We ran HSE on AlCuY [P-62m, #189] (remark: doubtful: it includes the strain energy of another functional's geometry) and found that its ΔEf is -0.50 eV/atom. We ran LDA+SOC on Al3FeTiZr [R3m, #160] and found that its average DOS within approximately ±0.4 eV of the Fermi level is 1.092 states/eV per atom, its highest spin magnetic moment among all atomic sites is 0.930 Bohr magnetons and its maximum absolute site-resolved orbital moment m_orb is 0.040 Bohr magnetons. We ran PET-MAD-S 1.6 (machine-learned potential) on Cd2Pb2SSe3 [Pm, #6] and found that its bulk elastic modulus is 58 GPa. When Ti4AlGe [I422] is calculated with r²SCAN, the lowest optical-branch frequency at the BZ center (negative for an imaginary mode) is 116.0 cm-1. We ran PBEsol+SOC on HgCu2Zr [Fm-3m, #225] and found that its computed band-gap energy is 0.00 eV. When orthorhombic lanthanum yttrium oxide (+2.4% biaxial strain in the (001) plane) is calculated with r²SCAN (remark: without LO-TO splitting), the highest optical phonon frequency at Γ is 592 cm-1. We ran HSE on InAuZr [P63mc, #186] and found that its C33 is 129.5 GPa, its C44 is 61.39 GPa, its Poisson's ratio νH in the Hill approximation is 0.278, its isotropic aggregate VP is 4.154 km/s, its vt (polycrystal) is 2.304 km/s and its θD from the mean sound velocity is 277.2 K. We ran PET-OMat-S (machine-learned potential) on FeIrTiGe [I-4m2, #119] and found that its lowest optical-branch frequency at the BZ center (negative for an imaginary mode) is 130.6 cm-1. When Ga3AgAs2Te2 [P-4m2, #115] is calculated with r²SCAN, the volume is 26.5 Å³ per atom. When Ag2La2O5 [C2/m, #12] is calculated with MS0, the average DOS within approximately ±0.2 eV of the Fermi level is 0.260 states/eV per atom. We ran HSE on PbSn4Si3 [R3m, #160] and found that its average DOS within approximately ±0.2 eV of the Fermi level is 0.067 states/eV per atom. We ran HSE on ZnCuZrSc [P4mm, #99] (remark: doubtful: it includes the strain energy of another functional's geometry) and found that its ΔEf is -0.25 eV/atom. We ran HSE06+D3 on HOF [P212121] (at 1 GPa) and found that its computed band-gap energy is 6.44 eV. When Ni3RuSi8 [Pm-3m, #221] is calculated with GFN1-xTB (tight binding), the volume is 15.2 Å³ per atom. When RuSrCs2O6 [Fm-3m, #225] is calculated with HSE, the ΔEf is -1.26 eV/atom. We ran HSEsol+SOC on Cu4NiAl [P4/mmm, #123] and found that its volume is 11.6 Å³ per atom. We ran r²SCAN on BeCd2MgS4 [Pm, #6] and found that its conduction-band effective mass is 0.23 m_e. When PdNiFe2 [Cmmm, #65] is calculated with PET-OMat-S (machine-learned potential), the lowest optical-branch frequency at the BZ center (negative for an imaginary mode) is 113.3 cm-1. When InGaAlN3 [Cmc21] is calculated with GGA-PBEsol, the volume is 12.3 Å³ per atom. We ran HSE on ZrTaNb4N6 [P-6m2] and found that its average DOS within approximately ±0.4 eV of the Fermi level is 0.173 states/eV per atom. When Pd2Mg5Sr [Immm, #71] is calculated with SevenNet-0 (machine-learned potential), the GH is 17.24 GPa, the polycrystalline Young's modulus (Hill) is 45.96 GPa, the Poisson's ratio νH in the Hill approximation is 0.333, the isotropic aggregate VP is 4.259 km/s, the vt (polycrystal) is 2.132 km/s and the θD from the mean sound velocity is 250.1 K. We ran SevenNet-l3i5 (machine-learned potential) on fluorite-type tin dioxide [Fm-3m, #225] and found that its ΔEf is -1.40 eV/atom. Experimentally, SnO2 (cassiterite, P42/mnm) has a formation enthalpy of -2.007 eV/atom (298 K). When delta-yttrium dihydride [Fm-3m, #225] is calculated with RPA@r²SCAN, the ΔEf is -0.76 eV/atom. As measured, it has a formation enthalpy of -225 kJ/mol. We ran r²SCAN on Rb2FrH3 [P-3m1, #164] and found that its unit-cell parameter a is 4.359 Å, its cell length c is 10.73 Å, its density is 3.733 g/cm³, its mean nearest-neighbour distance is 3.058 Å and its mean Rb–neighbor distance (6 nearest neighbors) is 3.032 Å. When SiGe2 [Imm2, #44] is calculated with GGA-PBEsol, the lowest optical-branch frequency at the BZ center (negative for an imaginary mode) is 84.45 cm-1. When GaCu2Mg [P4/mmm, #123] (+1.2% shear strain between [100] and [001]) is calculated with r²SCAN, the average DOS within approximately ±0.2 eV of the Fermi level is 0.256 states/eV per atom, the Fermi velocity averaged over the Fermi surface is 11.13 10⁵ m/s, the strain-induced change in total energy is 0.407 meV/atom and the stress in shear is 0.771 GPa. We ran PET-OMat-S (machine-learned potential) on InCsI2 [C2/c, #15] and found that its GH is 3.27 GPa, its polycrystalline Young's modulus (Hill) is 8.36 GPa, its Poisson's ratio νH in the Hill approximation is 0.278, its isotropic aggregate VP is 1.672 km/s, its vt (polycrystal) is 0.927 km/s and its θD from the mean sound velocity is 81.00 K. When CuGa2AsTe2 [I-4m2] is calculated with GGA-PBEsol, the volume is 25.4 Å³ per atom. When AlAuNi2 [P4/mmm, #123] is calculated with r²SCAN (remark: doubtful: the average over energy may be far from the value at the Fermi level itself, and can even change the other way), the average DOS within approximately ±0.2 eV of the Fermi level is 0.400 states/eV per atom and the Fermi velocity averaged over the Fermi surface is 2.487 10⁵ m/s. We ran AM05+U+SOC on Cu4MnMgSi2S8 [Pm, #6] and found that its highest spin magnetic moment among all atomic sites is 4.516 Bohr magnetons and its maximum absolute site-resolved orbital moment m_orb is 0.001 Bohr magnetons. When HgB2C8N8 [P-3m1, #164] (+3% biaxial strain in the (0001) plane) is calculated with HSE06+D3, the lattice strain Δd/d0 of the (0001) planes is -1.565 %. We ran WC on Ni4PdCo [P3m1, #156] (+2.4% uniaxial strain along [11-20]) and found that its average DOS within approximately ±0.2 eV of the Fermi level is 1.442 states/eV per atom, its DOS spin polarization near EF is -74.70 % and its highest spin magnetic moment among all atomic sites is 1.782 Bohr magnetons.